DFT results

a free-standing (001) film of 6 cation layers cut from monoclinic (P21/c) HfO2, 2×1 cell, bare by one-shot HSE06 on r2SCAN+rVV10 orbitals and geometries (remark: not checked against measurements) => surface energy (mean of both faces) 1.6 J/m², energy relative to the bulk monoclinic (P21/c) phase 443.3 meV per cation
freestanding (100)-oriented monoclinic Hf0.5Zr0.5O2 (P21/c) thin film with a thickness of 4 cation layers, alternately stacked hafnium and zirconium planes, uncoated by LDA on r2SCAN+rVV10 geometries (remark: not checked against measurements) => surface energy (mean of both faces) 1.9 J/m², energy relative to the bulk monoclinic (P21/c) phase 818.0 meV per cation, magnitude of the difference between its faces' vacuum levels 0.00 eV